Calculated properties

## barium vanadium oxide (Ba₂VO₄) (I4/mmm)
r2SCAN meta-GGA results
largest spin moment on one atom: 0.847 μB

## gallium arsenide (GaAs), phosphorus substitutional on gallium, 1-in-16 replacement
HSE06 hybrid DFT results
calculated gap between filled and empty levels: 0.525 eV